Relaxed structures from a DFT study of the reaction Si3H8* → SiH3SiH2* + SiH3* on Si-terminated PtSi(011) (axes b < a < c) precovered with 6.3 Cl per nm²

They can include metastable forms and reference structures, such as a clean host or a free molecule. Learned potentials proposed many of the starting structures, and made any amorphous part.

A slab (Cl10Pt48Si48), relaxed in rev-vdW-DF2 with the first 48 atoms held:
106
Lattice="13.2958 0 0 -5.9615 11.8844 0 0 0 27.5" pbc="T T F"
Si 6.135 1.099 6
Si 12.101 1.52 6
Si 1.321 4.07 6
Si 7.286 4.491 6
Si -3.494 7.041 6
Si 2.472 7.462 6
Si 4.988 10.012 6
Si -2.342 10.433 6
Pt 3.877 0.831 6.859
Pt 8.06 2.352 6.859
Pt -0.938 3.802 6.859
Pt 3.245 5.323 6.859
Pt 7.544 6.773 6.859
Pt -1.569 8.294 6.859
Pt 2.729 9.744 6.859
Pt 6.912 11.265 6.859
Pt 10.164 0.376 7.21
Pt 1.167 1.826 7.21
Pt 5.35 3.347 7.21
Pt 9.648 4.797 7.21
Pt 0.535 6.318 7.21
Pt 4.834 7.768 7.21
Pt -4.279 9.289 7.21
Pt 0.019 10.739 7.21
Si 7.906 0.108 8.069
Si 10.422 2.658 8.069
Si 3.091 3.079 8.069
Si 5.607 5.629 8.069
Si -1.723 6.051 8.069
Si 0.793 8.601 8.069
Si 6.758 9.022 8.069
Si -4.021 11.572 8.069
Si 4.608 0.151 9.099
Si 7.124 2.701 9.099
Si -0.206 3.122 9.099
Si 2.31 5.672 9.099
Si 8.275 6.093 9.099
Si -2.505 8.643 9.099
Si 3.461 9.065 9.099
Si 5.977 11.615 9.099
Pt 0.567 0.984 9.958
Pt 4.866 2.433 9.958
Pt 9.049 3.955 9.958
Pt 0.051 5.405 9.958
Pt 4.234 6.926 9.958
Pt 8.533 8.376 9.958
Pt -0.58 9.897 9.958
Pt 3.719 11.347 9.958
Pt 6.944 0.469 10.299
Pt 11.18 1.954 10.265
Pt 2.125 3.44 10.269
Pt 6.373 4.945 10.284
Pt -2.673 6.415 10.28
Pt 1.538 7.914 10.264
Pt 5.803 9.384 10.261
Pt -3.28 10.869 10.3
Si 2.852 1.3 11.083
Si 8.936 1.656 11.09
Si -1.953 4.263 11.082
Si 4.125 4.62 11.077
Si 6.554 7.244 11.133
Si -0.706 7.616 11.122
Si 1.699 10.206 11.103
Si 7.778 10.549 11.102
Si 3.169 7.12 12.235
Si 9.224 7.561 12.236
Si -1.609 10.135 12.229
Si -0.458 1.219 12.299
Si 5.54 1.64 12.282
Si 8.037 4.215 12.296
Si 0.718 4.535 12.278
Si 4.386 10.546 12.262
Pt 0.835 6.817 12.894
Pt 5.133 8.263 12.893
Pt 10.489 0.976 13.041
Pt 1.556 2.367 13.06
Pt 5.712 3.954 13.072
Pt 10.036 5.382 13.062
Pt -3.941 9.824 13.127
Pt 0.36 11.301 13.124
Pt 3.591 0.427 13.163
Pt 7.827 1.922 13.179
Pt -1.251 3.391 13.173
Pt 3.028 4.841 13.164
Pt 2.447 9.381 13.162
Pt 6.706 10.847 13.161
Pt 7.288 6.418 13.277
Pt -1.756 7.912 13.272
Si 1.329 0.134 14.117
Si 3.821 2.718 14.113
Si 9.783 3.145 14.116
Si -1.007 5.723 14.106
Si 4.991 6.121 14.093
Si 2.632 11.652 14.106
Si 7.981 8.397 14.517
Si -0.27 9.417 14.5
Cl 1.398 8.488 15.54
Cl 6.395 9.493 15.527
Cl 1.029 0.4 16.142
Cl 4.21 2.443 16.12
Cl 9.385 3.359 16.127
Cl -0.596 5.422 16.108
Cl 4.492 6.363 16.088
Cl 3.054 11.481 16.123
Cl 9.016 7.712 16.185
Cl -1.326 10.12 16.151
